- single W adatom on the Cu(111) surface alloy with 25 at.% Ru in the outermost layer: PBEsol (remark: the same calculation in r2SCAN+rVV10 missed its lab check on metal adatoms; the adatom is metastable, as it's lower once it enters or rearranges the surface; the added element's arrangement is assumed) adsorption energy relative to the free atom (negative = bound) -5.820 eV